Computed values

A (010)-oriented surface of TaNbAsP (space group Imm2) (3.4 Å thick film) was studied in DFT (PBEsol), where its density of electronic states g(E) within roughly 0.2 eV on either side of the Fermi level equals 0.699 states/eV per atom. Within PBE+D3(BJ), a freestanding sheet of W₂SSe₃ (space group C2/m) (1 ML) is found to have a mean NN distance of 2.473 angstrom, a vertical distance between the top and bottom atoms of 3.425 angstrom, a lattice parameter along the a axis of 3.254 angstrom and a cell length b of 5.631 angstrom. Within PBE+D3, a sheet of tetragonal BiOI (space group P4/nmm) (2 layers) is found to have a CBM depth below vacuum of 4.70 eV. Within vdW-DF-cx, a (001)-oriented surface of Ruddlesden-Popper Ba₂SnO₄ (space group I4/mmm) (13.3 Å thick film) is found to have a CBM depth below vacuum of 1.10 eV. A neutral Fe vacancy in LaFe4P12 (space group Im-3) (34-atom cell) was studied in revTPSS, where its density of electronic states g(E) within roughly 0.4 eV on either side of the Fermi level equals 0.219 states/eV per atom. SiGe₇ (space group P4̄3m) was studied in Tersoff (force field), where its cell volume per atom equals 22.3 Å^3/atom. Within DFT (PBEsol), a (110)-oriented surface of zinc-blende BP (space group F4̄3m) (9.6 Å thick film) is found to have a CBM depth below vacuum of 5.18 eV. Within DFT (PBEsol), the (110) surface of Pb3S2Se (space group I4/mmm) (6.0 Å film) is found to have an ionization energy of 4.36 eV. Within r2SCAN meta-GGA, La3Sc (space group Imm2) (remark: doubtful: it includes the strain energy of another functional's geometry) is found to have an enthalpy of formation of 0.08 eV per atom. In₂AlP₂As (space group P3m1) was studied in PET-OMAD-S (machine-learned potential), where its arithmetic mean of the Voigt and Reuss shear moduli equals 30.77 GPa, its Young's modulus (Voigt–Reuss–Hill average) equals 79.79 GPa, its C11 equals 112.4 GPa, its C12 equals 44.78 GPa, its C13 equals 37.19 GPa and its C33 equals 125.9 GPa. A (100)-oriented surface of Sc₂GaN₃ (space group Cmc2₁) (10.7 Å thick film) was studied in HSE06 hybrid DFT, where its calculated energy gap equals 1.89 eV. The (11-20) surface of RuIr (space group P-6m2) (6.8 Å film) was studied in DFT (PBE), where its density of electronic states g(E) within roughly 0.2 eV on either side of the Fermi level equals 1.472 states/eV per atom. Al₆P₃Sb₂As (space group C2) was studied in HSE06@PBE, where its calculated minimum direct band gap equals 1.496 eV. A (001)-oriented surface of HfTa₂C₃ (space group Immm) (19.2 Å thick film) was studied in DFT (PBE), where its mean NN distance equals 2.229 angstrom, its film thickness (nucleus to nucleus) equals 17.70 angstrom and its minimum interatomic distance equals 2.116 angstrom. The (100) surface of Ti2PtNiSi2 (space group Pmn21) (3.7 Å film) was studied in DFT (PBEsol), where its surface energy σ equals 2.47 J m-2. SnSiGe₂O₈ (space group C2) was studied in r2SCAN meta-GGA, where its average electron effective mass equals 0.53 m_e. Aluminum replacing silicon (site 1 of 3) in orthorhombic BaSi₂ (space group Pnma) (1 out of 16) was studied in WC (remark: doubtful: the moment doesn't fit the electron count, so bands are partly filled on this k-mesh), where its calculated widest band gap in the vicinity of the Fermi level equals 0.423 eV and its calculated occupied-unoccupied gap equals 0.000 eV. Experimentally, undoped BaSi2 (orthorhombic BaSi2 type, Pnma) has a band gap of 1.3 eV (300 K, indirect). Within PBE0@PBE, a (010)-oriented surface of Ga₂AlP₂As (space group Cm) (7.8 Å thick film) is found to have a CBM depth below vacuum of 3.59 eV. Within DFT (PBE), Sb substituting for Si in orthorhombic PtSi (space group Pnma) (25% Sb) is found to have a density of electronic states g(E) within roughly 0.4 eV on either side of the Fermi level of 0.322 states/eV per atom. Within PBE+D3(BJ), lead replacing bismuth (next to 1 Se and 5 Te) in Bi₃SbSeTe₅ (space group P1) (1 out of 9) is found to have a calculated occupied-unoccupied gap of 0.000 eV. Within SCAN, a (001)-oriented surface of CsGaS₂-mC16 (space group C2/c) (13.8 Å thick film) is found to have a calculated minimum direct band gap of 3.005 eV. Within DFT (PBEsol), a (001)-oriented surface of rock-salt HfN (space group Fm3̄m) (4.5 Å thick film) is found to have a density of electronic states g(E) within roughly 0.2 eV on either side of the Fermi level of 0.476 states/eV per atom. Sr2CaGa3Ge3H3 (space group R3) was studied in DFT (PBEsol), where its K_0 equals 54 GPa. The (010) surface of In2AlP2Sb (space group Imm2) (6.4 Å film) was studied in r2SCAN meta-GGA, where its mean NN distance equals 2.533 angstrom, its film thickness (nucleus to nucleus) equals 4.959 angstrom and its minimum interatomic distance equals 2.400 angstrom. Within DFT-LDA, the (10-10) surface of TiCrSb2 (space group P-3m1) (14.0 Å film) is found to have a work function of 4.92 eV. A sheet of GeBiAsSe4 was studied in r2SCAN meta-GGA, where its lattice parameter along the a axis equals 3.918 angstrom, its mean NN distance equals 2.715 angstrom, its vertical distance between the top and bottom atoms equals 10.69 angstrom and its average distance d_avg from As to the 6 nearest atoms equals 2.742 angstrom. Y₂ScTl₉ (space group P3̄m1) was studied in LAK, where its density of electronic states g(E) within roughly 0.4 eV on either side of the Fermi level equals 0.475 states/eV per atom. Within PET-OMat-S (machine-learned potential), a (101̄0)-oriented surface of NiAs-type BiNi (space group P6₃/mmc) (7.1 Å thick film) is found to have a surface energy σ of 0.74 J m-2. Within DFT (PBE), a (112̄0)-oriented surface of VNbCN (space group P3m1) (4.3 Å thick film) (remark: doubtful: it includes the strain energy of another functional's geometry) is found to have a surface energy σ of 2.82 J m-2. A neutral Li interstitial in ZnCd3Te4 (space group P-43m) (32-atom cell, from the pure elements) was studied in r²SCAN+SOC (remark: doubtful: it includes the strain energy of another functional's geometry), where its defect formation energy equals 0.50 eV. Within PET-OMat-S (machine-learned potential), a (001)-oriented surface of beta-Ag₂Te (15.5 Å thick film) is found to have a surface energy σ of 0.29 J m-2. Within DFT (PBEsol), HfZrTi2O8 (space group Pm) is found to have an average distance d_avg from Hf to the 7 nearest atoms of 2.126 angstrom and an average distance d_avg from Zr to the 7 nearest atoms of 2.140 angstrom.